* ordered InTe0.5Se0.5 (space group No. 8): r2SCAN+rVV10 formation energy -0.54 eV/atom
* ordered Mg0.5Cd0.5SiAs2 (space group No. 82): HSE formation energy -0.29 eV/atom
* NiRhAl2(110) slab (space group No. 123), no spin: r²SCAN surface energy 1.80 J/m2
* TaMnSi2 (space group No. 4): r²SCAN (remark: the magnetic order is undecided) magnetic moment 0.00 μB/atom
* ErH2(BH4) (space group No. 59): r2SCAN+rVV10 (remark: 4f levels left out) calculated band gap 1.14 eV
* chalcopyrite beryllium silicon nitride: HSE calculated band gap 4.87 eV
* SrNiC (space group No. 8): r²SCAN density 4.90 g/cm³, energy above competing phases 87 meV/atom, cohesive energy 4.76 eV/atom, states at Fermi level 0.49 per eV per atom
* CaMo4Au2 (space group No. 166): r²SCAN formation energy -0.26 eV/atom
* KFe3 (space group R-3m): r²SCAN density 3.50 g/cm³, energy above competing phases 796 meV/atom, cohesive energy 2.92 eV/atom, states at Fermi level 0.68 per eV per atom
* CuCoF3 (space group No. 12): r2SCAN+U formation energy -1.78 eV/atom
* Li2B2Se5 (space group No. 15): r²SCAN density 4.27 g/cm³, energy above competing phases -8 meV/atom, cohesive energy 3.74 eV/atom
* Li2Hf2IrPtAlSn (space group No. 160): r²SCAN density 11.69 g/cm³, energy above competing phases 4 meV/atom, cohesive energy 5.33 eV/atom
* Cu2Se3 (space group No. 43): r²SCAN formation energy -0.06 eV/atom
* Mn2W2O9 (space group No. 59): r²SCAN density 5.72 g/cm³, energy above competing phases 148 meV/atom, cohesive energy 5.78 eV/atom
* Sc46Ta15Ag47 (space group No. 225): r²SCAN calculated band gap 0.00 eV
* Sc3GaN4 (space group Pmn21): r²SCAN density 4.70 g/cm³, cohesive energy 5.99 eV/atom
* tetragonal triiron boride (space group No. 82): r²SCAN shear modulus 95 GPa, Young's modulus 245 GPa [expt.: Fe3B (amorphous): Young's modulus = 178 GPa]
* chromium nitride (space group No. 221): r²SCAN formation energy -0.21 eV/atom [expt.: CrN (fcc, Fm-3m): formation enthalpy = -123.5 kJ/mol (298 K)]
* AlNbO4 (space group Pbcn): r²SCAN volume 10.0 Å³/atom
* Zr9CoPd9Pb8Bi(011) slab (space group No. 44): GGA-PBEsol surface energy 1.52 J/m2
* MgSO3·5H2O (space group No. 1): r2SCAN+rVV10 shear modulus 20 GPa, Young's modulus 50 GPa
* Ni2WO5 (space group No. 9): r2SCAN+U formation energy -1.67 eV/atom
* Li4Fe3CoAs4 (space group No. 111), double counting: fixed, bands: r2scan, kelvin: 600: r2SCAN+DMFT at 600 K with a fixed double counting magnetic ions' share of the states at the poorer edge of the gap by DMFT, taken as 0 if there is no gap or a wide band sets it 0.00 %
* V5PdSb3 (space group No. 193): r²SCAN bulk modulus 88 GPa